Relaxed structures from a DFT study of an Al vacancy near the interface of pseudomorphic Al0.25Ga0.75N on GaN(0001)

They can include metastable forms and reference structures, such as a clean host or a free molecule. Learned potentials proposed many of the starting structures, and made any amorphous part.

A periodic cell (Al19Ga140N160, charge +3), relaxed in r2SCAN:
319
Lattice="12.7344 0 0 0 11.0283 0 0 0 25.7721" pbc="T T T"
N 6.266 7.414 0.391
N 9.53 1.845 0.654
N 3.17 1.863 0.662
N 6.353 1.857 0.708
N 12.717 1.852 0.706
N 1.578 4.611 0.71
N 4.771 4.621 0.715
N 7.943 4.606 0.685
N 11.133 4.599 0.706
N 3.136 7.389 0.724
N 9.532 7.364 0.683
N 12.708 7.362 0.656
N 1.562 10.131 0.711
N 4.724 10.142 0.723
N 7.934 10.109 0.713
N 11.115 10.115 0.702
Ga 7.898 6.47 1.228
Ga 4.718 6.463 1.305
Ga 6.313 9.23 1.305
Ga 1.581 0.942 1.353
Ga 7.946 0.936 1.354
Ga 11.13 0.934 1.354
Ga 4.74 0.951 1.363
Ga 0 3.68 1.366
Ga 3.162 3.685 1.353
Ga 6.328 3.68 1.383
Ga 9.568 3.667 1.368
Ga 1.557 6.445 1.361
Ga 11.153 6.423 1.369
Ga 3.138 9.221 1.385
Ga 9.529 9.226 1.382
Ga 12.716 9.197 1.355
N 4.768 6.46 3.244
N 7.914 6.461 3.185
N 6.343 9.188 3.243
N 1.579 0.937 3.294
N 4.759 0.937 3.297
N 7.943 0.929 3.288
N 11.122 0.932 3.291
N 3.171 3.692 3.291
N 6.353 3.689 3.298
N 9.532 3.688 3.289
N 12.718 3.689 3.3
N 1.569 6.447 3.297
N 11.121 6.445 3.291
N 3.159 9.208 3.31
N 9.532 9.2 3.297
N 12.714 9.2 3.293
Ga 12.72 1.849 3.95
Ga 4.757 4.618 3.935
Ga 7.941 4.623 3.92
Ga 3.165 7.367 3.938
Ga 6.346 7.367 3.929
Ga 9.518 7.358 3.92
Ga 4.756 10.122 3.939
Ga 7.932 10.117 3.934
Ga 6.352 1.847 3.952
Ga 9.533 1.845 3.953
Ga 3.167 1.854 3.954
Ga 1.577 4.608 3.951
Ga 11.13 4.604 3.953
Ga 12.716 7.368 3.956
Ga 1.568 10.129 3.954
Ga 11.129 10.123 3.951
N 3.172 1.85 5.893
N 9.536 1.849 5.889
N 12.72 1.848 5.89
N 6.356 1.851 5.888
N 1.579 4.605 5.89
N 4.763 4.612 5.875
N 7.947 4.616 5.863
N 11.129 4.605 5.888
N 3.173 7.361 5.879
N 6.356 7.362 5.867
N 9.528 7.357 5.863
N 12.718 7.363 5.892
N 1.576 10.121 5.893
N 4.766 10.119 5.879
N 7.94 10.117 5.874
N 11.126 10.119 5.889
Ga 1.579 0.931 6.54
Ga 4.764 0.929 6.535
Ga 7.945 0.927 6.535
Ga 11.129 0.929 6.539
Ga 3.173 3.689 6.535
Ga 6.356 3.692 6.527
Ga 9.534 3.69 6.531
Ga 12.722 3.685 6.54
Ga 1.58 6.443 6.536
Ga 4.763 6.445 6.532
Ga 7.943 6.445 6.533
Ga 11.124 6.444 6.532
Ga 3.171 9.2 6.532
Ga 6.353 9.199 6.533
Ga 9.533 9.197 6.527
Ga 12.72 9.201 6.541
N 1.583 0.928 8.485
N 4.768 0.926 8.481
N 7.95 0.924 8.48
N 11.133 0.927 8.484
N 3.178 3.686 8.481
N 6.36 3.686 8.477
N 9.539 3.685 8.478
N 12.725 3.685 8.487
N 1.584 6.442 8.481
N 4.769 6.442 8.478
N 7.949 6.441 8.477
N 11.13 6.442 8.478
N 3.176 9.198 8.481
N 6.359 9.196 8.478
N 9.54 9.195 8.477
N 12.725 9.198 8.485
Ga 3.177 1.846 9.122
Ga 6.359 1.846 9.121
Ga 9.541 1.846 9.121
Ga 12.726 1.844 9.127
Ga 1.586 4.604 9.124
Ga 4.768 4.604 9.124
Ga 7.951 4.604 9.125
Ga 11.131 4.604 9.124
Ga 3.176 7.359 9.123
Ga 6.359 7.36 9.124
Ga 9.541 7.358 9.125
Ga 12.725 7.359 9.122
Ga 1.583 10.117 9.124
Ga 4.769 10.117 9.124
Ga 7.949 10.115 9.124
Ga 11.133 10.116 9.124
N 3.181 1.843 11.073
N 6.364 1.842 11.076
N 9.547 1.844 11.073
N 12.731 1.84 11.08
N 1.592 4.601 11.077
N 4.771 4.602 11.079
N 7.958 4.602 11.079
N 11.136 4.602 11.079
N 3.182 7.354 11.078
N 6.365 7.357 11.075
N 9.546 7.354 11.079
N 12.73 7.356 11.073
N 1.587 10.115 11.078
N 4.776 10.115 11.078
N 7.953 10.114 11.078
N 11.14 10.114 11.078
Ga 1.591 0.924 11.715
Ga 4.771 0.925 11.713
Ga 7.957 0.925 11.712
Ga 11.138 0.924 11.713
Ga 3.181 3.679 11.713
Ga 6.364 3.681 11.705
Ga 9.547 3.679 11.715
Ga 12.732 3.681 11.702
Ga 1.588 6.438 11.713
Ga 4.774 6.439 11.716
Ga 7.954 6.439 11.718
Ga 11.141 6.439 11.715
Ga 3.181 9.195 11.702
Ga 6.364 9.193 11.716
Ga 9.547 9.194 11.705
Ga 12.732 9.193 11.713
N 1.626 0.939 13.679
N 4.746 0.939 13.679
N 7.99 0.939 13.678
N 11.113 0.939 13.678
N 3.186 3.642 13.678
N 9.551 3.642 13.683
N 0.003 3.679 13.654
N 6.37 3.677 13.66
N 1.564 6.453 13.677
N 4.809 6.454 13.683
N 7.93 6.452 13.687
N 11.175 6.454 13.683
N 0.003 9.157 13.678
N 3.185 9.193 13.654
N 6.368 9.155 13.683
N 9.552 9.191 13.659
Ga 0.004 1.84 14.283
Al 3.186 1.841 14.275
Ga 6.368 1.837 14.286
Al 9.552 1.836 14.272
Ga 1.596 4.598 14.284
Ga 4.776 4.596 14.283
Ga 7.96 4.595 14.288
Ga 11.147 4.595 14.28
Al 0.006 7.355 14.271
Ga 3.185 7.356 14.283
Al 6.369 7.354 14.278
Ga 9.554 7.354 14.288
Ga 1.595 10.112 14.286
Ga 4.774 10.112 14.284
Ga 7.96 10.112 14.282
Ga 11.147 10.111 14.283
N 3.192 1.839 16.18
N 9.555 1.831 16.176
N 0.008 1.873 16.25
N 11.183 4.574 16.25
N 0.013 7.352 16.175
N 6.376 7.35 16.191
N 6.371 1.87 16.257
N 1.571 4.579 16.253
N 4.811 4.576 16.251
N 7.934 4.575 16.27
N 3.19 7.391 16.251
N 9.558 7.387 16.268
N 1.631 10.091 16.254
N 4.747 10.092 16.252
N 7.994 10.092 16.25
N 11.119 10.09 16.251
Ga 1.605 0.923 16.841
Ga 4.772 0.919 16.845
Ga 7.969 0.919 16.842
Ga 11.148 0.921 16.836
Al 0.013 3.674 16.835
Ga 3.191 3.669 16.845
Al 6.363 3.67 16.835
Ga 9.567 3.66 16.826
Ga 1.599 6.436 16.842
Ga 4.778 6.432 16.83
Ga 7.962 6.434 16.836
Ga 11.169 6.431 16.826
Ga 0.009 9.184 16.838
Al 3.19 9.19 16.845
Ga 6.37 9.193 16.83
Al 9.557 9.2 16.831
N 0.017 3.675 18.738
N 6.361 3.665 18.748
N 9.556 9.203 18.744
N 1.638 0.94 18.811
N 4.748 0.928 18.823
N 7.996 0.927 18.821
N 11.123 0.935 18.809
N 3.202 3.64 18.822
N 9.573 3.619 18.806
N 4.811 6.448 18.805
N 11.206 6.444 18.805
N 1.582 6.451 18.817
N 0.011 9.15 18.81
N 3.196 9.186 18.755
N 6.37 9.157 18.805
N 7.943 6.444 18.866
Ga 7.967 4.535 19.334
Al 6.346 7.367 19.345
Ga 9.611 7.377 19.331
Ga 0.015 1.843 19.395
Al 3.193 1.839 19.408
Ga 6.369 1.828 19.403
Al 9.562 1.816 19.398
Ga 1.602 4.591 19.401
Ga 4.784 4.602 19.413
Ga 11.17 4.581 19.387
Al 0.03 7.354 19.398
Ga 3.198 7.357 19.413
Ga 1.607 10.111 19.398
Ga 4.777 10.102 19.414
Ga 7.958 10.099 19.409
Ga 11.158 10.11 19.393
N 3.203 1.846 21.31
N 9.55 1.814 21.302
N 6.384 7.347 21.273
N 0.03 7.35 21.3
N 0.009 1.875 21.365
N 6.375 1.872 21.378
N 7.948 4.546 21.37
N 1.579 4.577 21.373
N 4.833 4.613 21.41
N 11.19 4.566 21.365
N 3.229 7.387 21.404
N 9.592 7.386 21.366
N 1.634 10.096 21.368
N 4.769 10.067 21.406
N 7.971 10.056 21.407
N 11.113 10.081 21.367
Ga 7.992 6.417 21.496
Ga 11.155 0.915 21.948
Ga 9.586 3.64 21.937
Ga 11.196 6.417 21.936
Al 9.558 9.193 21.95
Ga 1.609 0.93 21.963
Ga 4.775 0.912 21.965
Ga 7.96 0.901 21.966
Al 0.025 3.671 21.962
Ga 3.203 3.68 21.972
Al 6.368 3.667 21.955
Ga 1.62 6.432 21.964
Ga 4.836 6.471 22.005
Ga 6.362 9.125 22.004
Ga 0.014 9.186 21.957
Al 3.181 9.197 21.976
N 4.74 0.906 23.928
N 7.966 0.862 23.937
N 11.122 0.937 23.912
N 1.636 0.972 23.924
N 9.578 3.596 23.908
N 0.02 3.689 23.86
N 3.247 3.694 23.937
N 6.369 3.67 23.856
N 11.22 6.431 23.907
N 1.618 6.46 23.927
N 3.139 9.219 23.866
N 9.538 9.183 23.851
N 12.729 9.15 23.923
N 4.987 6.672 24.06
N 6.261 8.898 24.058
Ga 6.34 1.774 24.547
Al 9.559 1.76 24.541
Ga 0.013 1.859 24.535
Al 3.195 1.864 24.544
Ga 1.614 4.603 24.541
Ga 11.178 4.57 24.548
Al 0.072 7.359 24.541
Ga 1.573 10.147 24.541
Ga 11.175 10.143 24.537
Ga 7.969 4.231 24.63
Ga 4.838 4.651 24.572
Ga 3.187 7.431 24.572
N 6.24 7.428 24.59
Ga 9.875 7.521 24.626
Ga 7.933 10.016 24.57
Ga 4.699 10.083 24.573

A periodic cell (Al19Ga140N160, charge +1, net moment 2 μB), relaxed in r2SCAN:
319
Lattice="12.7344 0 0 0 11.0283 0 0 0 25.7721" pbc="T T T"
N 6.578 7.264 0.456
N 4.799 4.59 0.649
N 3.255 7.331 0.635
N 0.02 1.831 0.709
N 3.2 1.827 0.659
N 6.378 1.829 0.703
N 9.576 1.826 0.669
N 1.607 4.585 0.697
N 11.166 4.588 0.724
N 0.044 7.348 0.662
N 9.62 7.356 0.748
N 1.623 10.093 0.7
N 4.801 10.083 0.692
N 8.005 10.11 0.702
N 11.171 10.104 0.712
N 7.991 4.545 0.755
Ga 1.615 0.909 1.334
Ga 4.785 0.908 1.331
Ga 7.983 0.926 1.339
Ga 11.163 0.913 1.344
Ga 3.196 3.662 1.317
Ga 6.375 3.657 1.349
Ga 1.633 6.425 1.312
Ga 4.822 6.405 1.263
Ga 0.029 9.178 1.339
Ga 3.211 9.167 1.32
Ga 6.416 9.188 1.262
Ga 9.595 3.637 1.365
Ga 0.024 3.664 1.353
Ga 8.086 6.367 1.368
Ga 11.213 6.424 1.36
Ga 9.589 9.198 1.371
N 4.833 6.434 3.217
N 6.398 9.155 3.223
N 1.617 0.91 3.286
N 4.796 0.903 3.28
N 7.979 0.911 3.288
N 11.164 0.911 3.295
N 0.027 3.667 3.299
N 3.213 3.669 3.27
N 6.384 3.665 3.291
N 9.579 3.66 3.308
N 1.631 6.427 3.266
N 7.996 6.42 3.291
N 11.182 6.423 3.304
N 0.026 9.18 3.29
N 3.208 9.173 3.269
N 9.579 9.184 3.309
Ga 0.025 1.828 3.936
Ga 3.207 1.829 3.926
Ga 6.384 1.824 3.931
Ga 9.573 1.822 3.947
Ga 1.621 4.589 3.923
Ga 4.8 4.593 3.915
Ga 7.982 4.574 3.939
Ga 11.172 4.584 3.946
Ga 0.041 7.345 3.936
Ga 3.224 7.34 3.906
Ga 6.404 7.341 3.924
Ga 9.591 7.346 3.943
Ga 1.62 10.099 3.925
Ga 4.804 10.088 3.902
Ga 7.977 10.097 3.919
Ga 11.174 10.104 3.942
N 0.018 1.83 5.886
N 3.203 1.833 5.876
N 6.383 1.831 5.88
N 9.567 1.827 5.893
N 1.612 4.589 5.875
N 4.793 4.595 5.866
N 7.976 4.587 5.885
N 11.161 4.587 5.893
N 0.025 7.345 5.884
N 3.211 7.341 5.86
N 6.388 7.344 5.869
N 9.572 7.344 5.888
N 1.614 10.101 5.877
N 4.799 10.097 5.858
N 7.971 10.099 5.871
N 11.163 10.102 5.89
Ga 1.611 0.911 6.522
Ga 4.791 0.907 6.516
Ga 7.972 0.909 6.525
Ga 11.161 0.912 6.532
Ga 0.021 3.669 6.527
Ga 3.202 3.671 6.518
Ga 6.38 3.67 6.522
Ga 9.568 3.668 6.531
Ga 1.617 6.426 6.52
Ga 4.795 6.427 6.521
Ga 7.978 6.425 6.525
Ga 11.165 6.426 6.53
Ga 0.022 9.184 6.526
Ga 3.206 9.18 6.513
Ga 6.383 9.182 6.521
Ga 9.566 9.185 6.525
N 1.602 0.914 8.474
N 4.784 0.912 8.469
N 7.966 0.913 8.476
N 11.152 0.915 8.482
N 0.011 3.673 8.481
N 3.195 3.673 8.471
N 6.374 3.672 8.476
N 9.559 3.672 8.481
N 1.605 6.429 8.472
N 4.786 6.429 8.471
N 7.968 6.429 8.475
N 11.153 6.43 8.48
N 0.011 9.186 8.477
N 3.195 9.184 8.469
N 6.376 9.185 8.472
N 9.558 9.187 8.479
Ga 0.01 1.833 9.12
Ga 3.193 1.834 9.112
Ga 6.374 1.832 9.116
Ga 9.558 1.833 9.118
Ga 1.604 4.593 9.117
Ga 4.783 4.592 9.117
Ga 7.967 4.592 9.119
Ga 11.15 4.592 9.12
Ga 0.012 7.348 9.116
Ga 3.194 7.348 9.116
Ga 6.376 7.348 9.117
Ga 9.559 7.348 9.119
Ga 1.602 10.105 9.115
Ga 4.785 10.105 9.116
Ga 7.965 10.105 9.12
Ga 11.152 10.105 9.12
N 0 1.835 11.074
N 3.185 1.838 11.065
N 6.367 1.835 11.072
N 9.55 1.837 11.07
N 1.595 4.596 11.072
N 4.774 4.596 11.072
N 7.96 4.596 11.074
N 11.14 4.596 11.075
N 3.185 7.349 11.071
N 9.55 7.349 11.074
N 0.001 7.351 11.068
N 6.367 7.352 11.068
N 1.591 10.109 11.071
N 4.778 10.109 11.071
N 7.956 10.109 11.074
N 11.144 10.109 11.075
Ga 1.593 0.919 11.711
Ga 4.773 0.919 11.713
Ga 7.959 0.919 11.716
Ga 11.139 0.919 11.714
Ga -0.001 3.676 11.703
Ga 3.184 3.674 11.713
Ga 6.366 3.676 11.704
Ga 9.549 3.674 11.716
Ga 1.59 6.434 11.714
Ga 4.777 6.434 11.714
Ga 7.956 6.434 11.716
Ga 11.143 6.434 11.715
Ga 0 9.188 11.713
Ga 3.184 9.19 11.702
Ga 6.366 9.188 11.715
Ga 9.549 9.189 11.705
N 1.614 0.939 13.672
N 4.737 0.939 13.675
N 7.98 0.939 13.678
N 11.101 0.939 13.676
N 3.175 3.644 13.674
N 9.539 3.645 13.678
N 6.359 3.68 13.652
N 12.723 3.68 13.652
N 1.551 6.454 13.675
N 4.798 6.453 13.676
N 7.917 6.454 13.677
N 11.162 6.454 13.677
N 3.176 9.192 13.651
N 6.358 9.156 13.677
N 9.54 9.192 13.655
N 12.724 9.157 13.674
Al 3.174 1.841 14.275
Ga 6.358 1.843 14.292
Al 9.54 1.843 14.28
Ga 12.724 1.841 14.288
Ga 1.581 4.597 14.289
Ga 4.767 4.598 14.293
Ga 7.948 4.6 14.297
Ga 11.131 4.599 14.293
Ga 3.174 7.354 14.29
Al 6.357 7.355 14.282
Ga 9.538 7.354 14.295
Al 12.722 7.354 14.279
Ga 1.582 10.111 14.287
Ga 4.767 10.111 14.292
Ga 7.948 10.111 14.296
Ga 11.131 10.112 14.291
N 3.167 1.844 16.171
N 9.533 1.848 16.178
N 12.716 1.879 16.247
N 1.542 4.582 16.249
N 3.166 7.391 16.25
N 6.349 7.357 16.18
N 12.711 7.356 16.177
N 1.605 10.095 16.245
N 6.352 1.885 16.253
N 4.79 4.584 16.254
N 7.908 4.589 16.26
N 11.152 4.585 16.255
N 9.527 7.391 16.257
N 4.73 10.095 16.253
N 7.971 10.096 16.258
N 11.091 10.096 16.251
Ga 1.579 0.927 16.844
Ga 4.753 0.93 16.845
Ga 11.117 0.929 16.85
Ga 3.166 3.675 16.848
Al 12.713 3.681 16.844
Ga 1.564 6.442 16.848
Al 3.164 9.194 16.843
Ga 12.715 9.189 16.848
Ga 7.947 0.931 16.851
Al 6.35 3.686 16.858
Ga 9.528 3.679 16.859
Ga 4.763 6.443 16.854
Ga 7.929 6.446 16.868
Ga 11.123 6.444 16.858
Ga 6.349 9.184 16.862
Al 9.532 9.193 16.854
N 12.703 3.683 18.739
N 3.157 9.193 18.737
N 1.601 0.944 18.804
N 11.082 0.947 18.811
N 4.722 0.951 18.804
N 7.969 0.95 18.812
N 3.159 3.647 18.81
N 6.346 3.695 18.761
N 9.516 3.656 18.826
N 1.527 6.459 18.81
N 4.78 6.46 18.82
N 7.884 6.47 18.842
N 11.135 6.463 18.825
N 6.342 9.151 18.831
N 9.528 9.189 18.751
N 12.708 9.16 18.809
Al 3.159 1.844 19.401
Ga 12.711 1.85 19.406
Ga 6.344 1.856 19.413
Al 9.526 1.852 19.414
Ga 1.556 4.597 19.402
Ga 4.75 4.605 19.418
Ga 7.926 4.616 19.442
Ga 11.121 4.601 19.416
Ga 3.154 7.361 19.406
Al 6.32 7.356 19.45
Ga 9.509 7.365 19.44
Al 12.7 7.361 19.408
Ga 1.572 10.112 19.404
Ga 4.74 10.12 19.397
Ga 7.945 10.119 19.407
Ga 11.113 10.115 19.41
N 3.155 1.841 21.29
N 9.527 1.863 21.307
N 12.687 7.36 21.3
N 4.705 10.108 21.349
N 6.344 1.897 21.377
N 12.711 1.88 21.367
N 1.522 4.578 21.361
N 4.769 4.586 21.389
N 7.892 4.629 21.432
N 11.144 4.588 21.38
N 3.138 7.39 21.372
N 6.278 7.353 21.386
N 9.482 7.392 21.43
N 1.599 10.092 21.366
N 7.976 10.107 21.361
N 11.083 10.099 21.373
Ga 6.333 9.216 21.948
Ga 1.574 0.923 21.964
Ga 4.742 0.934 21.962
Ga 7.944 0.941 21.97
Ga 11.113 0.935 21.967
Ga 3.138 3.662 21.956
Al 6.335 3.694 21.981
Ga 9.522 3.691 21.985
Al 12.702 3.678 21.969
Ga 1.534 6.435 21.956
Ga 11.109 6.444 21.981
Al 3.161 9.196 21.954
Al 9.525 9.209 21.982
Ga 12.709 9.191 21.967
Ga 4.687 6.422 22.075
Ga 7.86 6.488 22.053
N 3.195 9.148 23.849
N 6.37 9.466 23.835
N 1.618 0.922 23.924
N 4.712 0.967 23.919
N 7.994 1.002 23.928
N 11.097 0.954 23.927
N 3.138 3.627 23.912
N 6.324 3.727 23.875
N 9.521 3.681 23.947
N 12.705 3.673 23.864
N 1.527 6.443 23.911
N 11.152 6.463 23.942
N 9.552 9.21 23.877
N 12.726 9.151 23.925
N 7.811 6.531 24.189
Ga 3.225 7.274 24.439
Al 3.162 1.839 24.535
Ga 12.731 1.838 24.53
Ga 6.339 1.855 24.525
Al 9.553 1.867 24.545
Ga 1.556 4.588 24.518
Ga 4.703 4.646 24.462
Ga 11.136 4.602 24.548
Al -0.001 7.359 24.539
Ga 1.598 10.084 24.522
Ga 4.732 10.128 24.523
Ga 11.15 10.128 24.534
Ga 7.996 10.166 24.533
Ga 7.913 4.561 24.604
Ga 9.597 7.418 24.595
N 6.796 7.319 24.819

A periodic cell (Al19Ga140N160, charge -3), relaxed in r2SCAN:
319
Lattice="12.7344 0 0 0 11.0283 0 0 0 25.7721" pbc="T T T"
N -0.001 1.841 0.726
N 3.172 1.836 0.686
N 6.366 1.837 0.723
N 9.56 1.836 0.686
N 1.587 4.597 0.723
N 4.77 4.579 0.725
N 7.962 4.579 0.725
N 11.145 4.597 0.723
N -0.001 7.356 0.687
N 3.171 7.357 0.726
N 9.562 7.357 0.727
N 1.59 10.107 0.729
N 4.763 10.118 0.726
N 7.97 10.118 0.726
N 11.142 10.107 0.729
N 6.366 7.352 0.967
Ga 1.595 0.918 1.337
Ga 4.77 0.917 1.328
Ga 7.962 0.917 1.328
Ga 11.136 0.918 1.337
Ga -0.001 3.682 1.341
Ga 3.186 3.674 1.329
Ga 6.366 3.682 1.336
Ga 9.546 3.674 1.329
Ga 1.592 6.442 1.331
Ga 4.8 6.445 1.295
Ga 7.932 6.445 1.295
Ga 11.139 6.442 1.331
Ga -0.001 9.184 1.338
Ga 3.195 9.183 1.342
Ga 6.366 9.162 1.295
Ga 9.537 9.183 1.342
N 1.589 0.917 3.307
N 4.767 0.928 3.304
N 7.965 0.928 3.304
N 11.143 0.917 3.307
N 3.174 3.668 3.304
N 6.366 3.675 3.312
N 9.558 3.668 3.304
N 12.733 3.675 3.309
N 1.582 6.434 3.306
N 4.74 6.412 3.326
N 7.992 6.412 3.326
N 11.15 6.434 3.306
N 3.18 9.191 3.316
N 6.366 9.23 3.326
N 9.551 9.191 3.316
N 12.733 9.188 3.308
Ga 6.366 7.352 3.819
Ga -0.001 1.837 3.924
Ga 3.181 1.839 3.926
Ga 6.366 1.839 3.918
Ga 9.551 1.839 3.926
Ga 1.592 4.597 3.921
Ga 4.77 4.595 3.922
Ga 7.962 4.595 3.923
Ga 11.14 4.597 3.921
Ga 3.183 7.346 3.925
Ga 9.549 7.346 3.925
Ga -0.001 7.35 3.928
Ga 1.593 10.106 3.925
Ga 4.779 10.114 3.924
Ga 7.953 10.114 3.924
Ga 11.139 10.106 3.925
N -0.001 1.839 5.894
N 3.18 1.838 5.896
N 6.366 1.834 5.893
N 9.552 1.838 5.896
N 1.59 4.595 5.893
N 4.773 4.587 5.899
N 7.959 4.587 5.899
N 11.142 4.595 5.893
N -0.001 7.352 5.897
N 3.176 7.355 5.9
N 6.366 7.352 5.857
N 9.556 7.355 5.9
N 1.588 10.11 5.895
N 4.768 10.113 5.899
N 7.965 10.113 5.899
N 11.144 10.11 5.895
Ga 1.59 0.918 6.516
Ga 4.774 0.918 6.515
Ga 7.957 0.918 6.515
Ga 11.142 0.918 6.516
Ga -0.001 3.677 6.515
Ga 3.183 3.676 6.516
Ga 6.366 3.673 6.514
Ga 9.549 3.676 6.516
Ga 1.592 6.433 6.517
Ga 4.783 6.437 6.49
Ga 7.949 6.437 6.49
Ga 11.14 6.433 6.517
Ga -0.001 9.19 6.517
Ga 3.182 9.19 6.516
Ga 6.366 9.18 6.49
Ga 9.55 9.19 6.516
N 1.59 0.918 8.48
N 4.774 0.92 8.48
N 7.958 0.92 8.48
N 11.142 0.918 8.48
N 3.18 3.675 8.481
N 6.366 3.675 8.483
N 9.552 3.675 8.481
N 12.733 3.675 8.482
N 1.589 6.431 8.482
N 4.774 6.433 8.468
N 7.957 6.433 8.468
N 11.143 6.431 8.482
N -0.001 9.19 8.481
N 3.18 9.191 8.484
N 6.366 9.189 8.468
N 9.551 9.191 8.484
Ga -0.001 1.836 9.11
Ga 3.183 1.838 9.107
Ga 6.366 1.837 9.109
Ga 9.55 1.838 9.107
Ga 1.591 4.595 9.11
Ga 4.773 4.598 9.101
Ga 7.959 4.598 9.101
Ga 11.141 4.595 9.11
Ga 3.185 7.349 9.102
Ga 9.547 7.349 9.102
Ga -0.001 7.352 9.108
Ga 6.366 7.352 9.095
Ga 1.59 10.109 9.11
Ga 4.778 10.108 9.102
Ga 7.954 10.108 9.102
Ga 11.142 10.109 9.11
N -0.001 1.835 11.069
N 3.182 1.838 11.063
N 6.366 1.835 11.068
N 9.55 1.838 11.063
N 1.593 4.596 11.069
N 4.771 4.596 11.064
N 7.961 4.596 11.064
N 11.14 4.596 11.069
N 3.183 7.349 11.065
N 9.55 7.349 11.065
N -0.001 7.352 11.064
N 6.366 7.352 11.056
N 1.588 10.111 11.069
N 4.777 10.11 11.064
N 7.955 10.11 11.064
N 11.144 10.111 11.069
Ga 1.592 0.92 11.708
Ga 4.773 0.918 11.704
Ga 7.959 0.918 11.704
Ga 11.14 0.92 11.708
Ga -0.001 3.676 11.697
Ga 3.183 3.674 11.705
Ga 6.366 3.677 11.691
Ga 9.549 3.674 11.705
Ga 1.59 6.434 11.706
Ga 4.777 6.434 11.702
Ga 7.955 6.434 11.702
Ga 11.142 6.434 11.706
Ga -0.001 9.188 11.707
Ga 3.183 9.189 11.692
Ga 6.366 9.187 11.701
Ga 9.549 9.189 11.692
N 6.366 3.676 13.636
N 12.733 3.675 13.641
N 3.182 9.19 13.637
N 9.55 9.19 13.637
N 1.621 0.937 13.664
N 4.742 0.936 13.66
N 7.99 0.937 13.66
N 11.111 0.937 13.664
N 3.182 3.64 13.662
N 9.55 3.64 13.662
N 1.559 6.45 13.662
N 4.805 6.451 13.659
N 7.927 6.451 13.659
N 11.173 6.45 13.662
N -0.001 9.154 13.663
N 6.366 9.154 13.658
Ga -0.001 1.839 14.292
Al 3.183 1.838 14.274
Ga 6.366 1.838 14.284
Al 9.55 1.838 14.274
Ga 1.59 4.594 14.289
Ga 4.775 4.595 14.286
Ga 7.957 4.595 14.286
Ga 11.142 4.594 14.289
Al -0.001 7.352 14.274
Ga 3.183 7.352 14.286
Al 6.366 7.352 14.27
Ga 9.549 7.352 14.286
Ga 1.591 10.109 14.287
Ga 4.774 10.108 14.285
Ga 7.958 10.108 14.285
Ga 11.141 10.109 14.288
N 3.182 1.837 16.159
N 9.551 1.837 16.159
N -0.001 1.875 16.239
N 6.366 1.872 16.229
N 1.559 4.576 16.235
N 4.805 4.576 16.231
N 7.927 4.576 16.231
N 11.174 4.577 16.235
N -0.001 7.353 16.159
N 3.182 7.387 16.231
N 6.366 7.351 16.153
N 9.55 7.387 16.231
N 1.62 10.092 16.234
N 4.743 10.091 16.23
N 7.989 10.091 16.23
N 11.112 10.092 16.234
Al 6.366 3.674 16.846
Al 3.182 9.19 16.845
Al 9.55 9.19 16.845
Ga 1.598 0.923 16.859
Ga 4.769 0.922 16.856
Ga 7.964 0.923 16.856
Ga 11.134 0.923 16.859
Al -0.001 3.677 16.855
Ga 3.183 3.668 16.857
Ga 9.549 3.668 16.857
Ga 1.584 6.437 16.857
Ga 4.782 6.437 16.856
Ga 7.95 6.437 16.856
Ga 11.148 6.437 16.857
Ga -0.001 9.182 16.858
Ga 6.366 9.18 16.855
N 6.366 3.67 18.719
N 12.733 3.677 18.736
N 3.179 9.192 18.718
N 9.553 9.192 18.718
N 1.623 0.938 18.802
N 4.741 0.94 18.794
N 7.991 0.94 18.794
N 11.109 0.938 18.802
N 3.179 3.637 18.797
N 9.553 3.637 18.797
N 1.556 6.451 18.796
N 4.808 6.451 18.791
N 7.924 6.451 18.791
N 11.176 6.451 18.796
N 6.366 9.151 18.791
N 12.733 9.151 18.8
Ga -0.001 1.847 19.429
Al 3.186 1.839 19.425
Ga 6.366 1.844 19.431
Al 9.547 1.839 19.425
Ga 1.588 4.594 19.432
Ga 4.785 4.59 19.426
Ga 7.947 4.59 19.426
Ga 11.144 4.594 19.432
Al -0.001 7.35 19.425
Ga 3.185 7.361 19.426
Al 6.366 7.351 19.433
Ga 9.547 7.361 19.426
Ga 1.601 10.103 19.427
Ga 4.767 10.103 19.425
Ga 7.965 10.103 19.425
Ga 11.131 10.102 19.427
N 3.181 1.838 21.299
N 9.552 1.838 21.299
N 4.814 4.559 21.348
N 7.918 4.558 21.348
N -0.001 7.352 21.299
N 3.175 7.402 21.347
N 6.366 7.351 21.292
N 9.558 7.402 21.348
N 4.725 10.09 21.347
N 8.007 10.09 21.347
N -0.001 1.882 21.374
N 6.366 1.861 21.371
N 1.56 4.58 21.374
N 11.172 4.58 21.374
N 1.618 10.094 21.37
N 11.114 10.094 21.37
Ga 1.602 0.926 21.99
Ga 4.768 0.905 22.003
Ga 7.965 0.905 22.003
Ga 11.13 0.926 21.99
Ga 3.197 3.675 22.003
Al 6.366 3.672 21.987
Ga 9.535 3.675 22.003
Al 12.733 3.686 21.992
Ga 1.598 6.449 22.003
Ga 4.795 6.441 22.04
Ga 7.937 6.441 22.04
Ga 11.134 6.449 22.003
Ga -0.001 9.178 21.989
Al 3.188 9.187 21.985
Ga 6.366 9.167 22.039
Al 9.544 9.187 21.985
N 1.613 0.929 23.941
N 11.119 0.929 23.941
N 4.709 0.97 23.943
N 8.022 0.97 23.943
N 3.151 3.603 23.943
N 9.581 3.603 23.943
N 6.366 3.661 23.871
N 12.733 3.678 23.878
N 4.609 6.332 23.87
N 8.122 6.332 23.87
N 1.522 6.465 23.943
N 11.209 6.465 23.943
N 3.172 9.196 23.87
N 9.56 9.196 23.87
N 12.733 9.154 23.941
N 6.366 9.383 23.87
Ga -0.001 1.847 24.536
Ga 6.366 1.833 24.524
Ga 1.598 4.61 24.526
Ga 4.782 4.617 24.525
Ga 7.95 4.617 24.525
Ga 11.134 4.61 24.526
Ga 3.218 7.343 24.527
Ga 9.514 7.343 24.527
Ga 1.602 10.097 24.538
Ga 4.796 10.091 24.527
Ga 7.935 10.091 24.527
Ga 11.13 10.097 24.538
Al 3.169 1.837 24.551
Al 9.563 1.837 24.551
Al -0.001 7.355 24.552
